Computed values

Q: What does r2SCAN+U give for RuCoF₅ (C2/c)?
A: The volume per atom is 13.0 Å^3/atom.